According to r2SCAN+rVV10//rev-vdW-DF2, the elementary step CCHCHCHO* + O* → CCHCHCO* + OH* on Ru(10-11) (remark: not checked against measurements) has a reaction energy (each species adsorbed separately) of 0.07 eV.

At the optB88-vdW//rev-vdW-DF2 level, the reaction CH2NH2* → CH2* + NH2* on Mo(110) (remark: not checked against measurements) shows a reaction energy (each species adsorbed separately) of -0.90 eV.

At the r2SCAN+rVV10 level, the etch step XeF2(g) → F (on 1 Re) + XeF (on 3 Re) (XeF2 breaking its Xe-F bond) on bare Re(0001) (1.05 nm² cell) (remark: not checked against measurements) shows a reaction energy (from the separated reactants to the product) of -2.76 eV.

According to ωB97M-V//r2SCAN+rVV10, the reaction O-Sn(NMe2)3* + O → O-Sn(NMe2)2(NMeCH2)* + OH (hydrogen abstraction by a radical; following O-H* + Sn(NMe2)4 → O-Sn(NMe2)3* + HNMe2; the grafted Sn is bonded to one O of the surface) on OH-terminated α-cristobalite SiO2(101), 4.9 single SiOH/nm² (A = 1.63 nm² per surface cell) (remark: not checked against measurements) has a reaction energy (from the separated reactants to the separated products, at the best site found) of -0.48 eV.